DFT results

| formula | case | method | remark | log10 of the uptake rate on Mo(110) over that on dried SiO2 (250 °C) | log10 of the uptake rate on Mo(110) over that on dried SiO2 (400 °C) | log10 of the uptake rate on Mo(110) over that on dried SiO2 (550 °C) |
|---|---|---|---|---|---|---|
| bare Mo(110) versus dried amorphous SiO2, with strained, exposed Si and 1.4 free OH per nm² | initial uptake of MoCl5 with no inhibitor, at 10 Pa precursor | transition-state theory on r2SCAN+rVV10 (no better than guessing on published processes) | this method missed its lab check on sticking probabilities; first steps on ideal surfaces, not a film's selectivity; one patch of a glass that a learned potential made; the slab has a lower form; this approach missed its lab check on selectivity; uptake on Mo(110) may be too high; uptake on dried SiO2 may be too high | 0.0 | 0.0 | 0.0 |